We ran DD-RSH-CAM on 2H-YCuO$_{2}$ (biaxial ε$_{∥}$ = +2.4%, (10-10) plane) and found that its calculated direct gap E$_{g}$,dir is 5.128 eV.
When Hg$_{3}$Zn$_{3}$Se$_{4}$Te$_{2}$ in P3m1, trigonal is calculated with GGA-PBEsol, the heat of formation is -0.34 eV atom⁻¹.
We ran DFT-LDA on In2Ti2O7 in C2/m (remark: doubtful: it includes the strain energy of another functional's geometry) and found that its heat of formation is -2.69 eV atom⁻¹.
We ran GGA-PBEsol on V6Cu3Ag in Amm2 (-2% biaxial strain in the (100) plane) and found that its average DOS within approximately ±0.2 eV of the Fermi level is 0.762 states/eV per atom, its E$_{strained}$ − E$_{unstrained}$ is 11.50 meV atom⁻¹ and its average in-plane stress (tensile positive) is -7.483 GPa.
We ran r²SCAN on Ta$_{2}$VMn$_{3}$ in P6$_{3}$/mmc, hexagonal (remark: doubtful) and found that its V/N is 14.1 Å^3/atom.
When Pd5SnP in P4/mmm is calculated with r²SCAN, the bulk elastic modulus is 172 GPa.
We ran GGA-PBEsol on ordered NiGe$_{0.5}$Si$_{0.5}$ in Pmc2$_{1}$, orthorhombic (remark: doubtful: the k-mesh, or the interpolation on it, may be too coarse) and found that its average DOS within approximately ±0.2 eV of the Fermi level is 0.279 states/eV per atom.
When ZnAl$_{2}$SnO$_{6}$ in R3, rhombohedral (R3-type order, 77% pairs of dissimilar atoms) is calculated with rigid-ion Morse (force field), the C$_{44}$ is 77.82 GPa, the highest zone-center phonon frequency of the computed cell is 852.8 1/cm, the E − E(R3 order, 100% unlike pairs) is 2.360 meV atom⁻¹, the Poisson's ratio ν$_{H}$ in the Hill approximation is 0.308, the longitudinal sound speed in the polycrystalline material is 7.693 km s⁻¹ and the aggregate shear-wave velocity V$_{S}$ is 4.050 km s⁻¹.